DFT results

* Fe3Rh (#129): r2SCAN meta-GGA volume 12.5 Å³/atom